{"formula": "MgC2", "sg": "I4/mmm", "xc": "CHGNet 0.3.0 (machine-learned potential)", "V/N [Å3/atom]": 12}
{"formula": "trigonal TaMoSe2Te2", "sg": "P3m1", "xc": "optB88-vdW", "V/N [Å3/atom]": 25}
{"formula": "monoclinic ordered Ta0.5Nb0.5SbO5", "sg": "Pm", "xc": "vdW-DF-C09", "conduction-band effective mass [m₀]": 0.45}
{"formula": "MnFePtNi", "sg": "Pmmm", "xc": "PBEsol", "V/N [Å3/atom]": 12}